DFT results

Compound	Space group	System	Functional	Remark	Result
MgCdSTe	R3m	-	HISS+SOC	-	calculated lowest direct band-gap energy E_dir 1.213 eV
monoclinic Sb2ScBiSe3Te3	Pm	-	DFT (LDA)	doubtful: it includes the strain energy of another functional's geometry	formation energy referenced to the R3m phases of Sb2Sc2Se3Te3 and Sb2Bi2Se3Te3 5.293 meV atom⁻¹
monoclinic In6GaAlN8	Cm	neutral V_In defect (site 2 of 6), 32-atom cell, chemical potentials of the pure elements	SevenNet-l3i5 (machine-learned potential)	-	defect formation energy 5.94 eV
(010)-oriented orthorhombic CsK2Cl3 surface	Immm	thickness t = 9.8 Å	DFT (PBEsol)	-	electron affinity 1.18 eV